Simulation summary

Compound; Case; Theory; Remark; Result
4H-SiC slab with SiO2-covered polar surfaces; "C atom (bonded to 1 H at 1.09 Å, 1 C at 1.70 Å and 2 Si at 1.86 to 1.87 Å; 3.8 Å from the defect's centre; 0.1 Å into the amorphous SiO2 from the interface at the Si face (0001) of 4H-SiC) at an O vacancy (charge +2; 2.7 Å into the amorphous SiO2 from the interface at the Si face (0001) of 4H-SiC) in a stack"; PBEsol ΔSCF on HSE06 geometries; "atoms' shifts narrowly missed their lab check; one small model of the interface; a final state kept from drawing electrons into an empty level; includes this model's interface dipole; not converged with the cell's size"; "core-level C 1s binding-energy shift (relative to the mean line inside the 4H-SiC without the defect) 2.54 eV; initial-state part of the C 1s shift (relative to the mean line inside the 4H-SiC without the defect) 2.68 eV"
amorphous In-Ga-Zn-O (In:Ga:Zn = 10:1:1); "O atom (bonded to 3 In and 1 Zn; 2.67 Å from the defect) at an O vacancy (charge 0; the missing O was bonded to 2 In, 1 Ga and 1 Zn; nearest metals In at 1.4 Å, Ga at 1.7 Å, In at 2.5 Å, Zn at 2.6 Å and In at 3.5 Å)"; LAK on r2SCAN geometries; "such values missed their lab check; a learned potential made the glass"; quadrupole coupling C_Q of ¹⁷O -2.13 MHz